First-principles data

With PBEsol on r2SCAN+rVV10 geometries, we obtain for perovskite BaTiO3 with 1 Mg for Ti and 2 Nb for Ti in 8 formula units (lowest arrangement found, stress-free, space group Cm, pseudocubic axes a ≤ b ≤ c) (remark: not checked against measurements) an average a-axis dynamical effective charge of barium of 2.78 e, a ⟨Z*_bb⟩ of Ba of 2.81 e, an average Born effective charge of Ba along the c axis of 2.81 e, an average a-axis dynamical effective charge of magnesium of 2.79 e, a ⟨Z*_bb⟩ of Mg of 2.79 e and an average Born effective charge of Mg along the c axis of 2.79 e.